ilmenite-type MgSnO3 by DFT-HSE06 => computed lowest direct bandgap 4.606 eV
Ge7Si [R3], boron replacing silicon, 1/4 substitution by DFT-PBE => density of states within about 0.4 eV of the Fermi energy 0.166 states/eV per atom